First-principles data

vdW-DF2 predicts that orthorhombic Zn3Te2Se (Immm) has a density of states within about 0.2 eV of the Fermi level of 0.502 states/eV per atom.